| crystal | space group | theory | formation energy per atom [eV atom⁻¹] |
|---|---|---|---|
| Co2LuSb2V | R3m, rhombohedral | DFT (LDA) | -0.55 |
| Li2N4Ni5Sr3 | Immm, orthorhombic | DFT-r2SCAN | -0.53 |
| CsHgO3Y | Cmcm, orthorhombic | r²SCAN+rVV10 | -2.12 |
| FO3V2 | Pc, monoclinic | r²SCAN+U | -2.58 |
| GeSbTh | P4/nmm, tetragonal | DFT-r2SCAN | -0.65 |
| AuCaNa | F-43m, cubic | DFT-r2SCAN | -0.44 |
| Cu3S2Se2Sn | Pmn2_1, orthorhombic | DFT-PBE | -0.30 |
| Cr3O10V3 | P-1, triclinic | r²SCAN+U | -2.42 |